Simulation summary

A (001) film of WSi2 (about 8 Å thick) was studied in DFT (r2SCAN), where its N(E) within ~0.2 eV of E_F equals 0.486 states/eV per atom.